Computed values

Pt2B [Pnnm], (010) surface, ending in Pt over B; r2SCAN; scalar surface stress ½ Tr f (positive if tensile) 2.1 N/m